DFT results

compound	space group	case	theory	result
Cu3Ta7O19	P63/m	(10-10) facet	DFT (PBEsol)	ionization potential 6.21 eV
Ca2ThO3	P63/mmc	-	r2SCAN meta-GGA	shear modulus 71 GPa; Young's modulus 178 GPa
Mo5Ge3	I4/mcm	-	r2SCAN meta-GGA	shear modulus 106 GPa; Young's modulus 276 GPa
Pb12Ti10NbTcO36	Fmm2	-	r2SCAN meta-GGA	largest atomic moment 2.19 μB; magnetisation 0.00 T; lead of parallel spins over the best other order -12 meV per magnetic atom
Ba2WO3F4	Cc	-	r²SCAN+rVV10	density 6.27 g/cm³; energy above competing phases -34 meV/atom; cohesive energy 5.99 eV/atom
PbTaSbO6	P312	-	r2SCAN meta-GGA	net magnetic moment 0.00 μB per atom
CuMg20MnO24	P2/m	-	r²SCAN+U	volume 9.6 Å³ per atom
Ta5Bi2Te2	P4/mmm	-	r²SCAN+rVV10	bulk modulus 65 GPa